Computed values

LDA gives BaTiO3 (perovskite, 8 f.u. cell, 6 Ca in place of Ba) (single SQS, zero stress, space group P42mc, pseudocubic axes a ≤ b ≤ c) (remark: not checked against measurements; the perovskite cell's tilts and polarity may come from its cation order; the cell is polar, so this may be a frozen ferroelectric's response; includes local shifts around the defects) an ionic contribution to the polarization based on formal charges of 27.7 μC/cm².
B3LYP-D4/C-PCM gives the second transition state in the aqueous cleavage of the Si-N bond of SiH2(NH2)-NHSiH3 (a cluster model of hydrogen-rich nitride or polysilazane) by acid hydrolysis with H3O⁺ (3 further explicit waters, etchant at 1 mol/L, associative path; at this point: H transfer) a Si-N bond distance (bond to the leaving group) of 1.750 Å and an imaginary frequency magnitude of 525 cm-1.